Formula & Symmetry & System & Functional & Average nearest-neighbor outward relaxation at the defect site [Å] & Largest host-atom relaxation distance [Å] \\
\hline
NaLiSiH6 & P312 & neutral Li vacancy, 72-atom cell & r2SCAN & 0.016 & 0.091 \\